Computed values

Formula  Space group  Theory  K0 [GPa]
In6AlSb7  I-4m2  DFT (PBEsol)  44